First-principles data

orthorhombic AgCu$_2$MnSe$_4$ in Ama2, no. 40 by PBEsol+DMFT -> largest lasting magnetic moment of any d shell in the paramagnetic regime 3.697 μ_B, max. instantaneous d moment 3.882 μ_B
hexagonal BCaCo$_3$Cu in P6/mmm, no. 191 by PBEsol+DMFT -> largest lasting magnetic moment of any d shell in the paramagnetic regime 0.519 μ_B, max. instantaneous d moment 1.460 μ_B, quasiparticle mass enhancement factor m*/m$_b$ 1.952
tetragonal CoGa$_4$Mn$_3$ in P4/mmm, no. 123 by PBEsol+DMFT -> largest lasting magnetic moment of any d shell in the paramagnetic regime 3.016 μ_B, max. instantaneous d moment 3.297 μ_B
trigonal MoSeTe$_3$Zr in P3m1, no. 156 by PBEsol+DMFT -> largest lasting magnetic moment of any d shell in the paramagnetic regime 0.058 μ_B, max. instantaneous d moment 1.812 μ_B, quasiparticle mass enhancement factor m*/m$_b$ 1.023
ZrTaMo4 in Cmmm by PBEsol+DMFT -> largest lasting magnetic moment of any d shell in the paramagnetic regime 0.075 μ_B, max. instantaneous d moment 1.749 μ_B, quasiparticle mass enhancement factor m*/m$_b$ 1.062
CoPtSe4 in P2/m by PBEsol+DMFT -> largest lasting magnetic moment of any d shell in the paramagnetic regime 0.060 μ_B, max. instantaneous d moment 1.340 μ_B, quasiparticle mass enhancement factor m*/m$_b$ 1.121
tetragonal Ag$_3$Mg$_4$Ru in P4/mmm, no. 123 by PBEsol+DMFT -> largest lasting magnetic moment of any d shell in the paramagnetic regime 0.266 μ_B, max. instantaneous d moment 1.341 μ_B, quasiparticle mass enhancement factor m*/m$_b$ 1.228
orthorhombic Co$_2$IrW in Cmcm, no. 63, biaxial ε$_∥$ = +0.8%, (010) plane by PBEsol+DMFT -> largest lasting magnetic moment of any d shell in the paramagnetic regime 0.263 μ_B, max. instantaneous d moment 1.471 μ_B, quasiparticle mass enhancement factor m*/m$_b$ 1.442
β-CNb$_2$, P = 9 GPa by PBEsol+DMFT -> largest lasting magnetic moment of any d shell in the paramagnetic regime 0.000 μ_B, max. instantaneous d moment 1.689 μ_B, quasiparticle mass enhancement factor m*/m$_b$ 1.084
tetragonal Al$_4$Co$_3$ in I4/mmm, no. 139 by PBEsol+DMFT -> largest lasting magnetic moment of any d shell in the paramagnetic regime 0.518 μ_B, max. instantaneous d moment 1.417 μ_B, quasiparticle mass enhancement factor m*/m$_b$ 1.997
Sc4CoAg3 in P4/mmm by PBEsol+DMFT -> largest lasting magnetic moment of any d shell in the paramagnetic regime 0.343 μ_B, max. instantaneous d moment 1.460 μ_B, quasiparticle mass enhancement factor m*/m$_b$ 1.162
cubic CuLaO$_3$ by PBEsol+DMFT -> largest lasting magnetic moment of any d shell in the paramagnetic regime 0.094 μ_B, max. instantaneous d moment 0.939 μ_B, quasiparticle mass enhancement factor m*/m$_b$ 1.297
cubic LiPd$_2$Sb in Fm-3m, no. 225, using the YPd$_2$Sb cell parameters by PBEsol+DMFT -> largest lasting magnetic moment of any d shell in the paramagnetic regime 0.018 μ_B, max. instantaneous d moment 0.631 μ_B, quasiparticle mass enhancement factor m*/m$_b$ 1.027
cubic perovskite BaNbO$_3$, biaxial ε$_∥$ = +1%, (110) plane by PBEsol+DMFT -> largest lasting magnetic moment of any d shell in the paramagnetic regime 0.213 μ_B, max. instantaneous d moment 1.490 μ_B, quasiparticle mass enhancement factor m*/m$_b$ 1.259
orthorhombic HfMoO$_8$TiZr in P222, no. 16 by PBEsol+DMFT -> largest lasting magnetic moment of any d shell in the paramagnetic regime 1.778 μ_B, max. instantaneous d moment 2.135 μ_B
orthorhombic AsIrLaPRu in C222$_1$, no. 20 by PBEsol+DMFT -> largest lasting magnetic moment of any d shell in the paramagnetic regime 0.000 μ_B, max. instantaneous d moment 1.449 μ_B, quasiparticle mass enhancement factor m*/m$_b$ 1.035
orthorhombic Al$_2$Ru in Fddd, no. 70 by PBEsol+DMFT -> largest lasting magnetic moment of any d shell in the paramagnetic regime 0.023 μ_B, max. instantaneous d moment 1.400 μ_B
trigonal Mo$_3$Se$_3$Te$_5$V in P3m1, no. 156 by PBEsol+DMFT -> largest lasting magnetic moment of any d shell in the paramagnetic regime 0.732 μ_B, max. instantaneous d moment 1.966 μ_B, quasiparticle mass enhancement factor m*/m$_b$ 1.729
MnFe4Al3 in P4/mmm, +1% uniaxial strain along [001] by PBEsol+DMFT -> largest lasting magnetic moment of any d shell in the paramagnetic regime 1.729 μ_B, max. instantaneous d moment 2.513 μ_B, quasiparticle mass enhancement factor m*/m$_b$ 2.467
VMo4S4Se6 in P3m1 by PBEsol+DMFT -> largest lasting magnetic moment of any d shell in the paramagnetic regime 0.464 μ_B, max. instantaneous d moment 1.869 μ_B, quasiparticle mass enhancement factor m*/m$_b$ 1.286
rhombohedral Cl$_6$MgTi in R-3, no. 148 by PBEsol+DMFT -> largest lasting magnetic moment of any d shell in the paramagnetic regime 0.000 μ_B, max. instantaneous d moment 1.281 μ_B
rhombohedral Se$_2$Ti in R-3m, no. 166, P = 8 GPa by PBEsol+DMFT -> largest lasting magnetic moment of any d shell in the paramagnetic regime 0.043 μ_B, max. instantaneous d moment 1.501 μ_B, quasiparticle mass enhancement factor m*/m$_b$ 1.084
tetragonal Ca$_2$CuFeO$_3$Se in P4/nmm, no. 129 by PBEsol+DMFT -> largest lasting magnetic moment of any d shell in the paramagnetic regime 4.597 μ_B, max. instantaneous d moment 4.635 μ_B
tetragonal Al$_2$CoCrPt$_2$Ti$_2$ in P-4m2, no. 115 by PBEsol+DMFT -> largest lasting magnetic moment of any d shell in the paramagnetic regime 0.753 μ_B, max. instantaneous d moment 1.868 μ_B, quasiparticle mass enhancement factor m*/m$_b$ 1.956